Computed values

1. a-InGaZnO4 obtained at a quenching rate of 3 K ps⁻¹, O atom (bonded to 1 In and 3 Ga; 3.70 Å from the defect) at an O vacancy (charge +2; the missing O was bonded to 3 In and 1 Zn; nearest metals In at 2.2 Å, In at 2.3 Å, In at 2.6 Å, Zn at 2.7 Å and Ga at 3.1 Å): LAK on r2SCAN geometries (remark: such values missed their lab check; a learned potential made the glass) quadrupole coupling C_Q of ¹⁷O -2.59 MHz